MnPd₃Zn₂ (P2/m)
functional: DFT (r2SCAN)
formation energy: -0.56 eV per atom

double perovskite Sr₂NdSbO₆, (001) surface plane
functional: DFT (r2SCAN)
remark: 4f levels left out
semi-local DFT electron affinity (EA): 0.58 eV
semi-local DFT ionization potential (IP): 5.10 eV

ScZrC (F-43m)
functional: DFT (r2SCAN)
bulk modulus B: 111 GPa

In2Cr3O12 (P213)
functional: DFT (r2SCAN)
net magnetic moment μ: 0.00 μB per atom

Sc₂W₅B₇ (Cmcm), (151) surface plane
functional: DFT (r2SCAN)
surface formation energy: 2.87 J/m^2

W₆PoSe₅S₆ (C2/m)
functional: a fit to the RPA's screening (on r2SCAN's bands)
inverse screening length μ: 1.33 Å⁻¹

SbB₅As₄O₂₀ (I4̄)
functional: DFT (r2SCAN)
elastic shear modulus: 41 GPa
modulus of elasticity in tension: 98 GPa

Li5Ag4CuSc6In4O20 (C2/m)
functional: DD-RSH-CAM with spin-orbit coupling
calculated bandgap energy: 4.21 eV